Computed values

r2SCAN run on In2Ni3La (space group P6/mmm) finished: first-step mass gain due to Al uptake = 1.7 %
r2SCAN run on SnTi6O (space group P63/m) finished: first-step mass gain due to Al uptake = 6.4 %